Calculated properties

- the transition state for diffusion of B into the Ru(10-11) surface, 1.5 B atoms/nm², between its most stable site on the surface and that up to 2.15 Å deep: rev-vdW-DF2 vibrational frequency of B in the fixed host (lower of two modes across the path) 276 cm⁻¹, vibrational frequency of B in the fixed host (higher of two modes across the path) 717 cm⁻¹